formula; symmetry; functional; result
Cu3ZnS8; R-3, no. 148; the RPA on formation and cohesion (on r²SCAN's orbitals); "formation energy by the RPA -0.25 eV per atom; cohesive energy by the RPA 2.98 eV per atom"
SrLaC4; I4_1/amd, no. 141; the RPA on formation and cohesion (on r²SCAN's orbitals); formation energy by the RPA -0.23 eV per atom
BaPd; P63/mmc; the RPA on formation and cohesion (on r²SCAN's orbitals); "formation energy by the RPA -0.56 eV per atom; cohesive energy by the RPA 3.24 eV per atom"
tungsten monophosphide; P-6m2, no. 187; the RPA on formation and cohesion (on r²SCAN's orbitals); "formation energy by the RPA -0.41 eV per atom; cohesive energy by the RPA 6.30 eV per atom"
MgNi2Al; Fm-3m, no. 225; the RPA on formation and cohesion (on r²SCAN's orbitals); "formation energy by the RPA -0.39 eV per atom; cohesive energy by the RPA 3.66 eV per atom"
ThRhPd2; P4/mmm, no. 123; the RPA on formation and cohesion (on r²SCAN's orbitals); formation energy by the RPA -0.86 eV per atom
Na4PdAu3; Im-3m; the RPA on formation and cohesion (on r²SCAN's orbitals); "formation energy by the RPA -0.16 eV per atom; cohesive energy by the RPA 2.34 eV per atom"